Calculated properties

With ωB97M-V/SMD//B3LYP-D4, we obtain for the third transition state in the aqueous cleavage of the Si-C bond of SiF3-CH2SiH3 (a cluster model of SiC or SiCO) by NH2O⁻ (3 further explicit waters, etchant at 1 mol/L, associative path; at this point: 3 H transfers) a WBI(Si–C_leaving) of 0.66, a net atomic charge of the silicon centre from intrinsic atomic orbitals of 1.83 e and an IAO partial charge of the leaving carbon atom of -1.11 e. With ωB97M-V/SMD//B3LYP-D4, we obtain for the third transition state in the aqueous cleavage of the Si-C bond of SiF3-C≡CH (a cluster model of a low-k film, as made or after a plasma) by water (3 further explicit waters, in pure water, associative path; at this point: Si-C breaks and 2 H transfers) a WBI(Si–C_leaving) of 0.34, a net atomic charge of the silicon centre from intrinsic atomic orbitals of 2.00 e and an IAO partial charge of the leaving carbon atom of -0.49 e.